Calculations on orthorhombic CaLaMg10 (No. 47) with r²SCAN yield a product of resistivity and electron mean free path along the least favourable axis of 29.8 ×10⁻¹⁶ Ω m².
Calculations on Ag2NiInF7 weberite with r²SCAN+U yield a shear modulus of 21.8 GPa, an elastic modulus (E) of 59.8 GPa, a Poisson ratio of 0.37, a density ρ of 5.59 g/cc, a bulk modulus of 74.8 GPa and a Ranganathan–Ostoja-Starzewski anisotropy index of 0.29.